Calculations on an In atom (neighbours O at 2.13, 2.16, 2.16, 2.24, 2.27 and 2.28 Å; nearest metal Ga at 2.94 Å; 1.95 Å from the defect) at an O vacancy (charge +2; the missing O was bonded to 2 In, 1 Ga and 1 Zn; nearest metals In at 1.9 Å, Ga at 2.0 Å, In at 2.6 Å, In at 2.9 Å and Zn at 3.2 Å) in amorphous In-Ga-Zn oxide (In:Ga:Zn = 3:1:2) with HSE06 ΔSCF on r2SCAN geometries (remark: not checked against measurements; a learned potential made the glass; includes a lasting rearrangement of the glass; without the cell's charged background, about 0.2 eV higher per unit of positive charge) yield a core-level In 3d binding-energy shift (relative to its element's mean in the defect-free film) of 0.23 eV.
Calculations on a Ga atom (bonded to 4 O and 1 H; to 4 O without the defect; 1.78 Å from the defect) at an O vacancy holding one H (charge +1; as H on metal; the missing O was bonded to 3 Ga; nearest metals Ga at 1.8 Å, Ga at 2.2 Å, Ga at 2.3 Å, Ga at 3.1 Å and Ga at 3.6 Å) in amorphous Ga2O3 with LAK on r2SCAN geometries (remark: such values missed their lab check; a learned potential made the glass) yield a quadrupole coupling C_Q of ⁷¹Ga of -26.7 MHz.
With G0W0@ωB97X-D3(BJ)//ωB97X-D3(BJ), we obtain for gaseous MnCpF (name: (cyclopentadienyl)fluoromanganese) (remark: not checked against measurements) a binding energy of occupied level 7 (counted from the highest, with levels of like energy grouped) of 13.4 eV, a binding energy of occupied level 8 (counted from the highest, with levels of like energy grouped) of 13.6 eV, a binding energy of occupied level 9 (counted from the highest, with levels of like energy grouped) of 13.7 eV, a binding energy of occupied level 10 (counted from the highest, with levels of like energy grouped) of 14.0 eV, a binding energy of occupied level 11 (counted from the highest, with levels of like energy grouped) of 14.2 eV and a binding energy of occupied level 12 (counted from the highest, with levels of like energy grouped) of 14.4 eV.
Calculations on NiSi2 [Fm-3m] (fluorite-type structure, in tension along [110], other stresses relaxed) with r²SCAN yield a lowest phonon frequency (over a small supercell's wavevectors without the translations, negative if imaginary, at 12.5% tensile strain) of 2.80 THz and a lowest phonon frequency (over a small supercell's wavevectors without the translations, negative if imaginary, at 15% tensile strain) of 2.16 THz.
Calculations on the La-Si pair (La_Zr–Si_Zr) in m-ZrO2 (charge -1, C1 symmetry, local vibrational mode: the 2nd highest of 3, mainly a stretch of O-Si) with r²SCAN (remark: its lab check passed, but had no case like this) yield a harmonic wavenumber of 887 cm-1, a harmonic wavenumber (³⁰Si in place of ²⁸Si at the defect's Si) of 878 cm-1 and a harmonic wavenumber (¹⁸O in place of ¹⁶O at an O 1.65 Å from the defect's Si) of 868 cm-1.
Calculations on the metal atom (of those within 4 Å) whose 1s level changes most at interstitial H (charge +1) in amorphous GaZnO_x (Ga/Zn = 1/5) with HSE06 ΔSCF on r2SCAN geometries (remark: not checked against measurements; a learned potential made the glass; without the cell's charged background, about 0.2 eV higher per unit of positive charge; some sites include a lasting rearrangement of the glass) yield a core-level Ga 2p binding-energy shift (relative to its element's mean in the defect-free film, mean over 6 sites where that is Ga) of 0.33 eV, a core-level Ga 2p binding-energy shift (relative to its element's mean in the defect-free film, lowest of 6 sites where that is Ga) of -0.19 eV, a core-level Ga 2p binding-energy shift (relative to its element's mean in the defect-free film, highest of 6 sites where that is Ga) of 0.68 eV, a core-level Zn 2p binding-energy shift (relative to its element's mean in the defect-free film, mean over 22 sites where that is Zn) of 0.19 eV, a core-level Zn 2p binding-energy shift (relative to its element's mean in the defect-free film, lowest of 22 sites where that is Zn) of -0.50 eV and a core-level Zn 2p binding-energy shift (relative to its element's mean in the defect-free film, highest of 22 sites where that is Zn) of 0.93 eV.
With DD-r2SCAN, we obtain for the Bi-S pair (Bi_Si–S_Si) in Si-I (total magnetic moment 0 μB for q = +1 and 1 μB for q = 0) (remark: it has rearranged away from the named sites; such barriers missed their lab check, and real ones can be far lower) a Marcus capture barrier (electron capture at charge +1) of 0.12 eV.
Calculations on the gas-phase dissociative electron attachment e⁻ + TaCl4(Me-amd) → TaCl4 + Me-amd⁻ (Me-amd: N,N'-dimethylacetamidinato) with r2SCAN-D4//ωB97X-D3(BJ) (remark: not checked against measurements) yield a thermochemical threshold energy at 0 K of 2.37 eV.
With r2SCAN+rVV10, we obtain for the band of the O-H stretch of OH bonded to Si (2 modes per cell) at the reacting site before the step O-H* + SiMe3(NEt2) → O-SiMe2(NEt2)* + CH4 on amorphous SiO2 with a surface OH density of 4.1 nm⁻² (simulation cell of 1.5 nm²) (remark: such values missed their lab check in r2SCAN+rVV10; one small patch, and a learned potential made the glass) a harmonic wavenumber (intensity-weighted mean) of 3843 cm-1, an anharmonic wavenumber (Morse estimate) of 3657 cm-1 and a harmonic wavenumber with D in place of H of 2799 cm-1.
With r²SCAN, we obtain for an O atom (bonded to 1 In, 1 Ga and 1 Zn at 1.80 to 2.09 Å) in amorphous In-Ga-Zn oxide (In:Ga:Zn = 1:1:4) (defect-free, quenched sample 5) (remark: such values missed their lab check; a learned potential made the glass) a quadrupole coupling C_Q of ¹⁷O of 3.50 MHz and a field-gradient asymmetry η of 0.85.
With HSE, we obtain for V_Ge close to the interface between pseudomorphic Ge and Si(001) (0.7 Å into the Ge from interface 1, at a site bonded to 2 Ge + 2 Si) (remark: one site in one model; this method missed its lab check) a transition level above valence band of Si (-1/-2) of 1.17 eV and a transition level below conduction band of Si (-1/-2) of -0.04 eV.
Calculations on interstitial oxygen near the interface between amorphous SiO2 and the underlying amorphous InGaZnO4 (1.2 Å into the amorphous InGaZnO4 from interface 1, bonded to 1 In + 1 O at charge +2, bonded to 2 Ga + 1 In at charge -2) with TASK (remark: one site in one model; the glass itself may hold the carrier; the defect moves or rebonds away from this site; the same calculation in HSE06 missed its lab check) yield a transition level above valence band of amorphous InGaZnO4 (+1/0) of 0.47 eV.
Calculations on the etch step (*N)3SiF + HCl(g) → (*N)2SiClF + *NH (HCl breaking the Si-N back bond) on β-Si3N4(10-10) surface with 4.5 NH2 groups and 4.5 NH groups per nm² (in-plane cell area of 1.32 nm²) with transition-state theory on HSE06-D3(BJ)//r2SCAN+rVV10 (remark: r2SCAN+rVV10 missed its lab check on barriers; a higher saddle may lie on the way; a proton is already shared or passed in the adsorbed state) yield a log10 of the rate constant of crossing the barrier in s⁻¹ (from the adsorbed state, 25 °C) of -24.6, a log10 of the rate constant of crossing the barrier in s⁻¹ (from the adsorbed state, 250 °C) of -8.7 and a log10 of the rate constant of crossing the barrier in s⁻¹ (from the adsorbed state, 600 °C) of -0.1.
With rev-vdW-DF2, we obtain for CH2OH on C2H5-precovered Ru(10-15) (5.9 C2H5/nm²) (A = 1.35 nm²) (remark: the layer rearranges into a higher form than its reference, and a lower one may exist; the layer has a lower arrangement that the search missed; the search may have missed a lower arrangement of the layer) a net Bader charge on the adsorbate of -0.28 e, a work function change on adsorption of -0.20 eV and a highest harmonic wavenumber of the adsorbate of 3023 cm-1.
Calculations on a C dangling bond (backed by three C, a C on a Si site of the top layer) with added SH near the interface of SiO2 on the polar faces of 4H-SiC (model 4) (1.1 Å into the 4H-SiC from interface 1, the Si face, (0001), of 4H-SiC against SiO2) with HSE (remark: one site in one model; one charge is only metastable; a lower structure may be missing; the passivant also bonds to other atoms; its rebonding leaves an atom further out short of a bond; its depth differs with its charge; this method missed its lab check) yield a transition level above valence band of 4H-SiC (+2/0) of -0.04 eV.
With RPBE//rev-vdW-DF2, we obtain for the reaction Mo(CH2CHCH2)Cp(CO)2* + H* → MoCp(CO)2* + CH3CHCH2* on Mo(111) (remark: the saddle is only one stage's, and another may be higher; the barrier may be far too high, as the path may not begin at the reactant's lowest pose; DFT didn't follow the whole path) an activation barrier from the separately adsorbed reactants of 1.00 eV.
With BEEF-vdW on rev-vdW-DF2 geometries, we obtain for an ordered monolayer of the thiol C12H26S (R-SH → RS* + H*, R = dodecyl, H* on a surface anion) on bare MgO(100) (3.25 molecules per nm², 2 per cell) (remark: this kind of calculation missed its lab check; such changes were mostly too negative; protons moved, so the layer isn't quite the equation's product) a change in work function on coating (the step in the vacuum level, with no band bending) of 0.54 eV.
With ωB97M-V/SMD//B3LYP-D4, we obtain for Si–N bond cleavage in Si(CH2SiH3)(OH)2-NHSiH3 (a cluster model of SiCN) by H3PO4 together with H3O⁺ in aqueous solution (3 additional explicit water molecules, 1 M preassociated etchant, associative pathway) (remark: this method missed its lab check) a Gibbs energy of the reactant complex relative to the separated reactants (25 °C) of 13.6 kJ/mol, a Gibbs energy of the first transition state relative to the separated reactants (Si-O forms, 25 °C) of 43.8 kJ/mol, a Gibbs energy of the intermediate relative to the separated reactants (adduct, 25 °C) of 13.6 kJ/mol and a Gibbs energy of the product complex relative to the separated reactants (25 °C) of -49.3 kJ/mol.
Calculations on a Ga atom (bonded to 5 O at 1.86 to 2.06 Å) in In-Ga-Zn oxide (amorphous, 1:4:1 metal atomic ratio) (defect-free quenched configuration #6) with HSE06 on r2SCAN geometries (remark: such values missed their lab check; a learned potential made the glass) yield a quadrupole coupling C_Q of ⁷¹Ga of -16.0 MHz.
Calculations on Sr-doped antipolar orthorhombic Pbca Hf0.5Zr0.5O2 with 3.12% Sr on the cation sites and 1.56% charge-compensating O vacancies on the O sites (epitaxially strained to the (001) plane of the polar phase at -1% biaxial strain, in its own lowest-energy orientation, single Zr16Hf15SrO63 SQS) with r²SCAN (remark: not checked against measurements) yield a shortest edge of the pseudocubic cell of 5.007 Å, a middle edge of the pseudocubic cell of 5.133 Å and a longest edge of the pseudocubic cell of 5.225 Å.
Calculations on one HF molecule in silicon-rich amorphous SiN:H containing 13 at.% hydrogen (modeled as Si52N56H16) (site of lowest insertion energy in one supercell, nearest atom of the unperturbed glass 2.32 Å from its center, tightest contact H–N 1.67 Å) with rev-vdW-DF2 on r2SCAN+rVV10 geometries (remark: not checked against measurements; the glass is a bond-switching model; for the intact gas, which may also react with the glass) yield a solution energy (from the free gas, negative if bound) of -0.67 eV.
With LAK with a full core hole on r2SCAN geometries, we obtain for an O atom (neighbours Zn at 1.93 Å (which has 4 O), In at 2.11 Å (6 O), In at 2.15 Å (5 O), In at 2.53 Å (4 O); 3.1 Å from the defect) at an O vacancy (charge 0; the missing O was bonded to 4 In; nearest metals In at 1.8 Å, In at 2.1 Å, In at 2.2 Å, In at 2.8 Å and In at 3.5 Å) in In-Ga-Zn oxide (amorphous, 4:1:1 metal atomic ratio) (remark: such values missed their lab check; a learned potential made the glass; includes a lasting rearrangement of the glass) a shift of the onset of the O K-edge absorption (relative to the same atom without the defect) of -0.80 eV and a shift of the centroid of the O K-edge absorption (relative to the same atom without the defect) of -0.15 eV.
With PBEsol ΔSCF on r2SCAN+rVV10 geometries, we obtain for a Hf atom (in C9H24HfN3; bonded to 3 N, and to 2 O of the surface) of the adsorbed product of the step O-H* + Hf(NEtMe)4 → O-Hf(NEtMe)3* + HNEtMe on (0001) face of hexagonal-phase La2O3 after hydroxylation, with OH at an areal density of 10.0 nm⁻² (θ = 0.83 nm⁻²) (remark: its lab check passed, but had no case like this; one of several forms of this termination; the surface is metastable, as it has a lower form; its calibration, in a metal, may not carry over; the product may have lower forms; a little less sure, as it converged slowly; less sure for a transition metal in a compound) a core-level Hf 4f7/2 binding energy (from the vacuum level of the adsorbate-free surface, calibrated to one measured line) of 18.51 eV.
Calculations on the La-Cu pair (La_Al–Cu_i) in corundum (Al2O3) (charge 0, spin 1/2, about C1 symmetry, nucleus: Al with 5 O at 1.81 to 1.99 Å and 1 Cu at 2.17 Å, 2.17 Å from the atom with the most spin) with HSE (remark: this charge is never the stable one; the isotropic part lacks core polarization) yield an isotropic ²⁷Al hyperfine coupling a of 549 MHz and an axial ²⁷Al hyperfine coupling b (A∥ = a + 2b) of 25.8 MHz.
With HSE06 on r2SCAN geometries, we obtain for Ni on Al's site at the threading screw (c-type) dislocation in AlN [P63mc] (Burgers vector [0001], line along [0001], lowest core structure found, one defect per 10.0 Å of line) (remark: not checked against measurements) a transition level above the bulk valence band (-1/-2, in the bulk) of 4.77 eV.
Calculations on a Fe-on-Y substitution (Fe_Y) in C-type Y2O3 (at the Y site with 6 O neighbors (average distance 2.28 Å), spin moment 5 μB in the 0 charge state and 4 μB in the -1 charge state) with HSE (remark: such energies were too low in their lab check) yield a vertical emission energy if radiative (electron capture at charge 0) of 1.14 eV and a vertical photoionization energy (electron release from charge -1) of 3.60 eV.
Calculations on the band of the symmetric C-H stretch of CH3 bonded to Si (3 modes per cell) at the reacting site after the step SiMe3(NMe2) → SiMe3* + NMe2* on bare silver (111) substrate (simulation cell of 1.2 nm²) with GGA-PBEsol (remark: the product may have lower forms) yield a mean length of the stretching bonds of 1.106 Å.
With r2SCAN+rVV10 on rescaled rev-vdW-DF2 geometries, we obtain for subsurface N interstitial in Cu(111) (5.9 N/nm² adlayer (3 per cell), weakest-bound atom placed in its most stable position 2.15 to 4.3 Å beneath the surface, all others adsorbed) (remark: the same calculation in rev-vdW-DF2 missed its lab check on pure metals; this atom moved to a lower site on the surface, so it may no longer be the most weakly bound; a whole plane shifted sideways, so it may depend on the slab's size; reference state: metastable, as a structure with two adatoms bonded lies lower) an energy relative to N on the surface of 0.54 eV.
With LAK on r2SCAN geometries, we obtain for a Ga atom (neighbours O at 1.83, 1.89 and 1.90 Å; H at 1.62 Å; nearest metal Zn at 2.85 Å; 1.62 Å from the defect) at an O vacancy holding one H (charge +1; as H on metal; the missing O was bonded to 2 Ga and 2 Zn; nearest metals Ga at 1.8 Å, Ga at 2.1 Å, Zn at 2.4 Å, Zn at 2.4 Å and Zn at 3.5 Å) in amorphous Ga-Zn oxide (Ga:Zn = 1:1) (remark: such values missed their lab check; a learned potential made the glass) a quadrupole coupling C_Q of ⁷¹Ga of 17.3 MHz and a field-gradient asymmetry η of 0.66.
Calculations on one triplet O2 molecule in amorphous CaMgSi2O6 with r2SCAN on r2SCAN+rVV10 geometries (remark: not checked against measurements; a learned potential made the glass; the search can miss sites where the gas takes an electron or reacts; in some cells a lower path may be missing, or what the saddle joins is unconfirmed, or one of the path's saddles is unconfirmed, so the barrier may be too low, or the top is approximate, as no saddle converged) yield a barrier to permeation (highest point of the easiest path through the glass, relative to the free gas, median over 5 cells) of 1.80 eV and a barrier to diffusion (highest point of the easiest path through the glass, relative to the lowest site, median over 5 cells) of 1.60 eV.
Calculations on F_N near the interface of the SiO2-capped polar faces of GaN (3.2 Å inside GaN from interface 1, SiO2/GaN on the (0001) Ga face) with HISS (remark: one site in one model; a metastable level in HSE06; its depth differs with its charge; the same calculation in HSE06 missed its lab check) yield a transition level above valence band of GaN (+2/+1) of 3.22 eV and a transition level above valence band of GaN (+1/0) of 2.72 eV.
Calculations on the Cl-P pair (Cl_Te–P_Te) in ZnTe [#216] (charge 0, Cs symmetry, local vibrational mode: the 2nd highest of 9) with r²SCAN yield a share of the mode's kinetic energy (on the defect's P) of 0.81, a share of the mode's kinetic energy (on a Zn 2.33 Å from the defect's P, the higher in share of 2 such) of 0.09, a share of the mode's kinetic energy (on a Zn 2.33 Å from the defect's P, the lower in share of 2 such) of 0.09 and an angle of the motion from a ⟨110⟩ direction (for the defect's P) of 0 degrees.